1. SnC (space group P63mc, no. 186): DFT (PBE) (remark: doubtful) mean clamped-ion dielectric constant 10.58, static refractive index n(0) averaged over directions 3.253
2. rock-salt RbH (space group Fm-3m): DFT (PBE) mean clamped-ion dielectric constant 2.795, static refractive index n(0) averaged over directions 1.672, n_e − n_o 0.000